DFT results

At the DFT (LDA) level, ScYN2 [P4/mmm] shows an elastic stiffness constant C44 of 144.0 GPa, an isotropic Poisson ratio (VRH) of 0.201, a polycrystalline P-wave velocity of 8.593 km/s, an isotropic aggregate VS of 5.254 km/s and a θD from the mean sound velocity of 743.1 K.
At the DFT (LDA) level, tungsten triselenide (WSe3) [Pm-3m] shows an elastic stiffness constant C44 of 15.59 GPa, an isotropic Poisson ratio (VRH) of 0.335, a polycrystalline P-wave velocity of 4.659 km/s, an isotropic aggregate VS of 2.320 km/s and a θD from the mean sound velocity of 253.8 K.
At the DFT-PBEsol level, S3SeSr4 [Pm-3m] shows an elastic stiffness constant C44 of 24.75 GPa, an isotropic Poisson ratio (VRH) of 0.233, a polycrystalline P-wave velocity of 4.896 km/s, an isotropic aggregate VS of 2.888 km/s and a θD from the mean sound velocity of 315.6 K.
According to PET-OMat-S (machine-learned potential), HfN5V4 [I4/m] has an elastic stiffness constant C44 of 107.8 GPa, an isotropic Poisson ratio (VRH) of 0.260, a polycrystalline P-wave velocity of 7.541 km/s, an isotropic aggregate VS of 4.294 km/s and a θD from the mean sound velocity of 669.4 K.